DFT results

At the r2SCAN level, MgNbNi₆ [P4/mmm] shows a 4d-projected local density of states at the Fermi level per eV per niobium atom of 0.18 and a 3d-projected local density of states at the Fermi level per eV per nickel atom of 0.62. According to r2SCAN, LaFeC2 [P41] has a 5d-projected local density of states at the Fermi level per eV per lanthanum atom of 0.031, a 4f-projected local density of states at the Fermi level per eV per lanthanum atom of 0.008, a 3d-projected local density of states at the Fermi level per eV per iron atom of 0.083 and a 2p-projected local density of states at the Fermi level per eV per carbon atom of 0.018.